At the HSE06 level, InGa3SbAs3 (Amm2) (at 1 GPa) shows a calculated E_gap of 0.8 eV.

According to r2SCAN, orthorhombic ordered InP₀.₂₅As₀.₅Sb₀.₂₅ (Pmm2, orthorhombic) has a ΔH_f of -0.3 eV/atom.

At the LDA level, rhombohedral HgCaBr₂ (R3̄m, rhombohedral) shows an elastic stiffness coefficient c33 of 21.30 GPa, an elastic stiffness coefficient c44 of 5.67 GPa, a ν_VRH of 0.296, an aggregate compressional wave velocity V_P of 2.156 km/s, an aggregate shear-wave velocity V_S of 1.161 km/s and a Θ_D (elastic) of 122.8 K.

At the PBEsol level, monoclinic Sn₄PbMgSe₆ (P2/m, monoclinic) shows a lattice parameter a of 7.288 Å, a cell parameter along the b axis of 4.180 Å, a lattice parameter c of 10.18 Å, a volumetric mass density of 6.317 g cm⁻³, an average nearest-neighbour interatomic distance of 2.893 Å and a conventional-cell β of 90.32 deg.

According to PBEsol, trigonal Al₈YSr₃ (P3m1, trigonal) has a mean density of states in a window of roughly ±0.4 eV centred on E_F of 0.546 states/eV per atom.

According to HSE06, tetragonal Ni₄RhCoLu₆ (I4/mmm, tetragonal) (remark: doubtful) has a ΔH_f of -0.6 eV/atom.

According to r²SCAN+SOC, Ta3In (P4/mmm) has a mean density of states in a window of roughly ±0.2 eV centred on E_F of 0.561 states/eV per atom and a ⟨v_F⟩ of 3.648 10⁵ m/s.

According to DD-PBE0, trigonal ZrSn₂S₃Se₃ (P3m1, trigonal) (at a pressure of 2 GPa) has a calculated direct gap E_g,dir of 1.480 eV.